Simulation summary

| Crystal | Space group | Method | Theoretical least direct gap [eV] | Theoretical band gap with spin-orbit coupling [eV] | Theoretical least direct gap with spin-orbit coupling [eV] |
|---|---|---|---|---|---|
| orthorhombic ordered CsBr$_{0.75}$Cl$_{0.25}$ | No. 65 | HSE06 hybrid DFT | 5.65 | 5.48 | 5.48 |